Calculated properties

one-shot HSE06 on r2SCAN+rVV10 orbitals and geometries gives a substrate-free Hf0.5Zr0.5O2 film 6 cation layers thick, cut parallel to the (100) plane of the antipolar Pbca crystal (indexed with a = 10.0 Å, b = 5.2 Å, c = 5.1 Å, Hf and Zr on alternating planes, each surface with 2 × (2 F in place of one O) per 27 Å²) (remark: not checked against measurements; the k-mesh can miss a band edge) a depth of the bulk conduction band minimum below the mean vacuum level of the two faces of 3.02 eV.
r2SCAN+rVV10 gives a free-standing (100) film of 6 cation layers cut from rutile (P42/mnm) TiO2 (2×2 cell, with 3 NH3 taken up on each face per 54 Å² cell) (remark: not checked against measurements; sensitive to the arrangement of H; the k-mesh can miss a band edge) a depth of the bulk conduction band minimum below the mean vacuum level of the two faces of 2.63 eV.